First-principles data

## VS<sub>2</sub>, neutral S-on-vanadium antisite defect in a sheet, 36-atom simulation cell
GGA-PBE results
density of states within about 0.4 eV of the Fermi level: 0.517 states/eV per atom
spin polarisation near the Fermi level: -1.55 %
net spin moment of the cell: 4.717 μB
largest spin moment on one atom: 0.555 μB

## trigonal CaZrO<sub>3</sub>(11-20) surface (space group No. 156), 5.3-Å-thick slab
GGA-PBE results
ionization energy: 4.96 eV